DFT results

formula	symmetry	method	remark	ΔE_mix vs. Cmmm V₅Ge and Cmmm Nb₅Ge [meV atom⁻¹]
Nb₄VGe	#38	DFT (PBEsol)	doubtful: the cell and its end members may not have kept one structure	35.06